DFT results

orthorhombic Y₃AsO₇ in Cmcm by r2SCAN → incompressibility 179 GPa
tetragonal CsPb₂F₅ in I4/mmm by r2SCAN + SOC → spin splitting of the valence band 0.00 meV, valence-band spin-splitting constant 0.00 eV Å, conduction-band spin splitting Δ_c 0.00 meV, spin-splitting coefficient α for conduction electrons 0.00 eV Å
orthorhombic Hf₄AlN₂ in Cmcm by r2SCAN → unscreened free-carrier plasma energy ħω_p 3.41 eV, lowest principal unscreened plasma frequency 2.37 eV, position of the lowest plasmon resonance 16.77 eV, solar absorptance of an opaque sample 47 %, visible light transmittance of a 10 nm film 29 %, hyperbolic spectral bandwidth Δ(ħω) 0.00 eV
trigonal Pt₂RhTe₆ in P-31m by r2SCAN+rVV10 → resistivity–mean free path product along the worst axis 45.1 ×10⁻¹⁶ Ω m²
monoclinic GaCrS₃ in C2/c by r2SCAN → electron DOS mass m_de 4.4 m_0, conduction band effective density of states N_c at 300 K 2.3e+20 per cm³, energy of the next same-spin conduction band above the lowest conduction band 0.00 eV, effective hole mass 2.2 m_0, m_h* (DOS) 3.2 m_0, N_v at 300 K 1.5e+20 per cm³
trigonal RbLiSbCl₆ in P312 by HSE06 → computed energy gap 0.89 eV
ZrCo3P2 in C2/m by r2SCAN → resistivity–mean free path product along the worst axis 65.3 ×10⁻¹⁶ Ω m², current spin polarization -13 %
tetragonal Rb₃Mg₂I₂Br₅ in I4/mmm by r2SCAN+rVV10 shifted to the HSE06 gap → refractive index for 589 nm light polarised normal to the c axis 1.83, index of refraction along c at a wavelength of 589 nm 1.86
BaGeSe2 in C2/c by r2SCAN+rVV10 → V_zz at the Ba nucleus 5.46 ×10²¹ V/m², EFG asymmetry parameter η at the Ba site 0.32, Ba quadrupolar coupling magnitude 31.2 MHz, highest-frequency Ba NQR line 15.9 MHz, V_zz at the Ge nucleus 11.5 ×10²¹ V/m², EFG asymmetry parameter η at the Ge site 0.42
tetragonal Ni₁₂AlSn₃ in P4/mmm by r2SCAN → V_zz at the Al nucleus -0.01 ×10²¹ V/m²
CuPtTe4 in P2/m by r2SCAN+rVV10 → ε″ (interband, 3 eV) 7.4, ε″ (interband, 5 eV) 5.5
rhombohedral Tl₃CuF₆ in R-3m by r2SCAN → hole effective mass m_h* in the (001) plane 0.88 m_0, hole effective mass along the c axis 0.45 m_0
LaPt2Ga in Pnma by r2SCAN → ε″ (interband, 3 eV) 14, ε″ (interband, 5 eV) 8.2
monoclinic MnFe₂ in C2/m by r2SCAN → elastic stiffness C44 99.5 GPa, elastic stiffness C55 78.6 GPa, elastic stiffness C66 98.5 GPa, elastic stiffness C15 -33.9 GPa, elastic stiffness C25 -6.9 GPa, elastic stiffness C35 36.9 GPa
monoclinic CsTi₂Br₇ in P2₁/m by HSE06 → computed E_g^dir 2.72 eV
orthorhombic LaMg₃Ga₂ in Immm by r2SCAN → ε″ (interband, 3 eV) 13, ε″ (interband, 5 eV) 4.9